According to LC-ωPBE-D3(BJ)/SMD//B3LYP-D4, Si–O bond cleavage in Si(NH₂)(OH)₂-OSiH₃ (silicon oxynitride cluster model) by H2O in aqueous solution (3 additional explicit water molecules, pure water, associative mechanism) (remark: this method missed its lab check) has a free energy of the pre-reaction complex with respect to the isolated reactants at 25 °C of 11.7 kJ mol⁻¹, a G(TS1) − ΣG(isolated reactants) at 25 °C (Si–O bond formation and 2 H transfers) of 49.9 kJ mol⁻¹, a free energy of the adduct intermediate relative to the isolated reactants at 25 °C of -11.0 kJ mol⁻¹, a relative free energy of TS2 at 25 °C (Si-O cleavage, separated reactants taken as zero) of 59.3 kJ mol⁻¹ and a ΔG(separated reactants → product complex) at 25 °C of 9.1 kJ mol⁻¹.
At the ωB97M-V/C-PCM//B3LYP-D4 level, the wet chemical oxidation of the Si-Si bond in silicon (cluster model SiH₂F-SiH₃) by aqueous HO₂⁻ (1 M etchant, +3 explicit H2O, multi-step oxidation) (remark: this method missed its lab check) shows a free energy of the pre-reaction complex with respect to the isolated reactants at 25 °C of 21.2 kJ mol⁻¹, a ΔG for forming the first intermediate, an adduct, from the separate reactants at 25 °C of 4.6 kJ mol⁻¹, a Gibbs energy of the second transition state relative to the separated reactants (Si-O forms and Si-O breaks, 25 °C) of 8.5 kJ/mol, a Gibbs free energy of the second intermediate (adduct) relative to the separated reactants at 25 °C of -43.6 kJ mol⁻¹, a Gibbs energy of the third transition state relative to the separated reactants (Si-O forms, Si-Si breaks and O-O breaks, 25 °C) of -10.0 kJ/mol and a ΔG(separated reactants → product complex) at 25 °C of -571.5 kJ mol⁻¹.
At the r2SCAN-D4/SMD//B3LYP-D4 level, splitting of Si(OSiH₃)(CH₃)₂–OSiH₃ (a cluster mimicking low-k organosilica) at the Si–O bond by HF and H₃O⁺ acting together in water (microsolvated by 3 additional H2O, c(preassociated etchant) = 1 mol/L, direct path without an adduct) (remark: this method missed its lab check) shows a free energy of the pre-reaction complex with respect to the isolated reactants at 25 °C of 30.9 kJ mol⁻¹, a Gibbs energy at 25 °C of the activated complex (formation of Si–F, rupture of Si–O, 3 hydrogen transfers) taking the separated reactants as zero of 77.9 kJ mol⁻¹ and a ΔG(separated reactants → product complex) at 25 °C of 13.7 kJ mol⁻¹.
At the r2SCAN-D4/SMD//B3LYP-D4 level, the cleavage of the Si–N bond by H₃PO₄ in water for the Si(NH₂)₃-NHSi(CH₃)₃ cluster model of SiCN (3 additional explicit H₂O, etchant at 1 mol L⁻¹, associative reaction path) (remark: this method missed its lab check) shows a free energy of the pre-reaction complex with respect to the isolated reactants at 25 °C of -31.2 kJ mol⁻¹, a first transition-state free energy referenced to the reactants at infinite separation (silicon–oxygen bond formation, 25 °C) of -6.3 kJ mol⁻¹, a ΔG for forming the first intermediate, an adduct, from the separate reactants at 25 °C of -19.9 kJ mol⁻¹, a Gibbs free energy of the second intermediate (adduct) relative to the separated reactants at 25 °C of -55.0 kJ mol⁻¹, a Gibbs energy ΔG at 25 °C of the third intermediate (an adduct) referenced to infinitely separated reactants of -70.9 kJ mol⁻¹ and a relative Gibbs energy of TS4 (hydrogen transfer, 25 °C, separated reactants taken as zero) of -67.4 kJ mol⁻¹.
According to ωB97M-V/SMD//B3LYP-D4, the aqueous oxidation of the Ge-Si bond of GeH(SiH3)2-SiH3 (a cluster model of SiGe) by HO2⁻ (3 further explicit waters, etchant at 1 mol/L, multistep oxidation) (remark: this method missed its lab check) has a free energy of the pre-reaction complex with respect to the isolated reactants at 25 °C of 24.9 kJ mol⁻¹, a first transition-state free energy referenced to the reactants at infinite separation (silicon–oxygen bond formation, 25 °C) of 34.6 kJ mol⁻¹, a free energy ΔG of the first reaction intermediate (scissile bond intact) relative to the separate reactants at 25 °C of 9.6 kJ mol⁻¹, a second-intermediate free energy ΔG measured from the separate reactants at 25 °C (bond ruptured, nothing bound in its place) of 3.9 kJ mol⁻¹, a Gibbs energy of the third transition state relative to the separated reactants (Ge-O forms and O-O breaks, 25 °C) of 40.8 kJ/mol and a ΔG(separated reactants → product complex) at 25 °C of -404.1 kJ mol⁻¹.
According to r2SCAN-D4/SMD//B3LYP-D4, the aqueous oxidation of the Si-Si bond of SiH2(OH)-Si(SiH3)3 (a cluster model of silicon) by H2O2 (3 further explicit waters, etchant at 1 mol/L, multistep oxidation) (remark: this method missed its lab check) has a free energy of the pre-reaction complex with respect to the isolated reactants at 25 °C of 14.6 kJ mol⁻¹, a Gibbs energy of activation for TS1 measured from the separated reactants (Si-O formation and H transfer, 25 °C) of 56.0 kJ mol⁻¹, a Gibbs free energy of the second intermediate (adduct) relative to the separated reactants at 25 °C of 35.4 kJ mol⁻¹, a Gibbs energy of the third transition state relative to the separated reactants (Si-O forms, Si-Si breaks, O-O breaks and H transfer, 25 °C) of 37.5 kJ/mol and a ΔG(separated reactants → product complex) at 25 °C of -473.6 kJ mol⁻¹.
At the ωB97M-V/C-PCM//B3LYP-D4 level, the aqueous cleavage of the Ge-O bond of Ge(OH)3-OSiH3 (a cluster model of SiGe's oxide) by acetic acid (3 additional explicit H₂O, etchant at 1 mol L⁻¹, associative reaction path) (remark: this method missed its lab check) shows a free energy of the pre-reaction complex with respect to the isolated reactants at 25 °C of 24.8 kJ mol⁻¹, a ΔG for forming the first intermediate, an adduct, from the separate reactants at 25 °C of 38.7 kJ mol⁻¹, a relative Gibbs energy of TS2 (hydrogen transfer, 25 °C, separated reactants as zero) of 73.7 kJ mol⁻¹, a Gibbs free energy of the second intermediate (adduct) relative to the separated reactants at 25 °C of 47.0 kJ mol⁻¹, a Gibbs free energy of TS3 (Ge-O bond cleavage) relative to the separated reactants at 25 °C of 45.7 kJ mol⁻¹ and a ΔG(separated reactants → product complex) at 25 °C of 41.1 kJ mol⁻¹.
According to ωB97M-V/SMD//B3LYP-D4, the aqueous cleavage of the Si-O bond of Si(OSiH3)2(OH)-OSiH3 (a cluster model of SiO2) by water (helped by NH4⁺) (3 additional explicit H₂O, etchant at 1 mol L⁻¹, associative reaction path) (remark: this method missed its lab check) has a free energy of the pre-reaction complex with respect to the isolated reactants at 25 °C of 25.2 kJ mol⁻¹, a ΔG for forming the first intermediate, an adduct, from the separate reactants at 25 °C of 87.9 kJ mol⁻¹, a Gibbs free energy of the second intermediate (adduct) relative to the separated reactants at 25 °C of 78.6 kJ mol⁻¹ and a ΔG(separated reactants → product complex) at 25 °C of 35.0 kJ mol⁻¹.
According to r2SCAN-D4/SMD//B3LYP-D4, the cleavage of the Ge–O bond by H₂SO₄ in water for the Ge(OH)₃-OGe(OH)₃ cluster model of GeO₂ (explicit solvation by 3 extra waters, 1 molar etchant in preassociated form, associative channel) (remark: this method missed its lab check) has a free energy of the pre-reaction complex with respect to the isolated reactants at 25 °C of 1.7 kJ mol⁻¹, a Gibbs energy of activation for TS1 measured from the separated reactants (Ge-O formation and H transfer, 25 °C) of 14.7 kJ mol⁻¹, a ΔG for forming the first intermediate, an adduct, from the separate reactants at 25 °C of 0.9 kJ mol⁻¹, a Gibbs free energy of the second intermediate (adduct) relative to the separated reactants at 25 °C of 25.9 kJ mol⁻¹, a Gibbs energy ΔG at 25 °C of the third intermediate (an adduct) referenced to infinitely separated reactants of 26.7 kJ mol⁻¹ and a ΔG(separated reactants → product complex) at 25 °C of 14.7 kJ mol⁻¹.
At the LC-ωPBE-D3(BJ)/SMD//B3LYP-D4 level, Si–N bond cleavage by F⁻ in the silicon nitride cluster model Si(OH)₃-NHSiH₃ in aqueous solution (no further explicit waters, etchant at 1 mol/L, associative path) (remark: this method missed its lab check; with so few waters the separated reactants lie too high, so the etchant seems too reactive) shows a free energy of the pre-reaction complex with respect to the isolated reactants at 25 °C of -34.1 kJ mol⁻¹, a first transition-state free energy referenced to the reactants at infinite separation (silicon–fluorine bond formation, 25 °C) of -9.7 kJ mol⁻¹, a free energy of the adduct intermediate relative to the isolated reactants at 25 °C of -39.0 kJ mol⁻¹, a ΔG_TS2 (Si-N breaking + H transfer, T = 25 °C, relative to the free reactants) of 47.0 kJ mol⁻¹ and a ΔG(separated reactants → product complex) at 25 °C of -42.1 kJ mol⁻¹.
According to PBE0-D3(BJ)/SMD//B3LYP-D4, Si–Cl bond scission by HF₂⁻(aq) in the SiH(SiH₃)₂–Cl cluster representing a halogen-etched Si surface (3 additional explicit H₂O, etchant at 1 mol L⁻¹, associative reaction path) (remark: this method missed its lab check) has a free energy of the pre-reaction complex with respect to the isolated reactants at 25 °C of 27.1 kJ mol⁻¹, a free energy of the adduct intermediate relative to the isolated reactants at 25 °C of 0.7 kJ mol⁻¹ and a ΔG(separated reactants → product complex) at 25 °C of -18.3 kJ mol⁻¹.
At the ωB97M-V/SMD//B3LYP-D4 level, aqueous Si–Si hydrolysis of the silicon model cluster SiH₂(SiH₃)–SiH₃ (microsolvated by 3 additional waters, in pure water, direct adduct-free channel) (remark: this method missed its lab check) shows a free energy of the pre-reaction complex with respect to the isolated reactants at 25 °C of 19.4 kJ mol⁻¹, a relative free energy of the TS (Si-O formation, Si-Si cleavage and 4 H transfers, separated reactants = 0, 25 °C) of 130.7 kJ mol⁻¹ and a ΔG(separated reactants → product complex) at 25 °C of -45.0 kJ mol⁻¹.
According to ωB97M-V/SMD//B3LYP-D4, the aqueous oxidation of the Si-Si bond of SiH2(OH)-SiH2PH2 (a cluster model of phosphorus-doped silicon) by H2O2 (3 further explicit waters, etchant at 1 mol/L, multistep oxidation) (remark: this method missed its lab check) has a free energy of the pre-reaction complex with respect to the isolated reactants at 25 °C of 26.5 kJ mol⁻¹, a ΔG for forming the first intermediate, an adduct, from the separate reactants at 25 °C of 81.5 kJ mol⁻¹, a TS2 free energy vs. free reactants (2 H transfers, 25 °C) of 86.8 kJ mol⁻¹, a Gibbs free energy of the second intermediate (adduct) relative to the separated reactants at 25 °C of 41.4 kJ mol⁻¹, a Gibbs energy of the third transition state relative to the separated reactants (Si-O forms, Si-Si breaks, O-O breaks and 3 H transfers, 25 °C) of 92.2 kJ/mol and a ΔG(separated reactants → product complex) at 25 °C of -519.4 kJ mol⁻¹.
According to LC-ωPBE-D3(BJ)/SMD//B3LYP-D4, the aqueous oxidation of the Si-H bond of Si(OSiH3)(SiH3)(OH)-H (a cluster model of silicon with oxygen) by H2O2 (1 M etchant, +3 explicit H2O, multi-step oxidation) (remark: this method missed its lab check) has a free energy of the pre-reaction complex with respect to the isolated reactants at 25 °C of 26.9 kJ mol⁻¹, a free energy of the adduct intermediate relative to the isolated reactants at 25 °C of 65.2 kJ mol⁻¹, a Gibbs free energy of TS2 (H–O formation, Si–H and O–O cleavage, H transfer) relative to the separated reactants at 25 °C of 136.7 kJ mol⁻¹ and a ΔG(separated reactants → product complex) at 25 °C of -434.6 kJ mol⁻¹.
At the ωB97M-V/C-PCM//B3LYP-D4 level, the cleavage of the Sc–O bond by H₃PO₄ in water for the Sc(OH)F(H₂O)-OSc(OH)₂(H₂O) cluster model of Sc₂O₃ (3 extra explicit H2O, [etchant] = 1 M, incoming ligand coordinates to the metal first) (remark: this method missed its lab check; includes the metal's uptake of water; the metal may hold too few waters; forms with a further bridge, which can be much lower, were left out) shows a free energy of the pre-reaction complex with respect to the isolated reactants at 25 °C of -92.0 kJ mol⁻¹, a first transition-state free energy referenced to the reactants at infinite separation (scandium–oxygen bond formation, 25 °C) of -95.4 kJ mol⁻¹, a free energy of intermediate 1 (bond not yet cleaved, new ligand other than water bound to the metal) at 25 °C with respect to the separated reactants of -152.7 kJ mol⁻¹, a ΔG(separated reactants → Int2) at 25 °C, with the bond still intact and a new ligand other than water on the metal of -114.5 kJ mol⁻¹ and a ΔG(separated reactants → product complex) at 25 °C of -104.7 kJ mol⁻¹.
According to ωB97M-V/C-PCM//B3LYP-D4, aqueous Si-O scission with OH⁻ as the etching species (Si(OH)₂F-OSi(OH)₃ cluster for SiO₂) (4 additional explicit H₂O, etchant at 1 mol L⁻¹, associative reaction path) (remark: this method missed its lab check) has a free energy of the pre-reaction complex with respect to the isolated reactants at 25 °C of -42.5 kJ mol⁻¹, a Gibbs energy of activation for TS1 measured from the separated reactants (Si-O formation and H transfer, 25 °C) of -15.3 kJ mol⁻¹, a free energy of the adduct intermediate relative to the isolated reactants at 25 °C of -50.8 kJ mol⁻¹, a relative free energy of TS2 at 25 °C (Si-O cleavage, separated reactants taken as zero) of -5.3 kJ mol⁻¹ and a ΔG(separated reactants → product complex) at 25 °C of -32.0 kJ mol⁻¹.